DFT-r2SCAN gives Fe3In2S2 (R-3m) an imaginary part of the interband dielectric function at 0.5 eV of 35, an imaginary part of the interband dielectric function at 0.75 eV of 36, an imaginary part of the interband dielectric function at 1 eV of 26, an imaginary part of the interband dielectric function at 1.25 eV of 22, an imaginary part of the interband dielectric function at 1.5 eV of 15 and an imaginary part of the interband dielectric function at 2 eV of 12.

r2SCAN+rVV10 gives Y₈GeAs₃Te₄ (R3̄m) a resistivity–mean free path product along the worst axis of 34.2 ×10⁻¹⁶ Ω m².